Crystal	System	Theory	Remark	log10 of an upper bound on the rate constant in s⁻¹ at 300 °C, in 100 Pa of N₂
gas-phase reaction CH2CCHCHCHCCH → CHCCHCHCHCCH + H	-	a collision-limit estimate on r2SCAN-D4//PBE0-D3(BJ) with Lindemann falloff	not checked against measurements	-12.8
gas-phase reaction Cu(Me-amd) → CuH + CH3NC(CH3)NCH2	Me-amd: N,N'-dimethylacetamidinate	transition-state theory on CCSD(T)//PBE0-D3(BJ) with Lindemann falloff	the same calculation in ωB97M-V missed its lab check on main-group rates; the saddle lies below the separated products	2.2
the gas-phase reaction Cu(P(CH3)3)Cp → Cu(P(CH3)3) + Cp	-	a collision-limit estimate on ωB97M-V//PBE0-D3(BJ) with Lindemann falloff	not checked against measurements; unsure, as CCSD(T) disagrees	-13.5